crystal & space group & method & effective mass of electrons [m0] \\
\hline
La2O7Si2 & C2/m & r2SCAN meta-GGA & 0.67 \\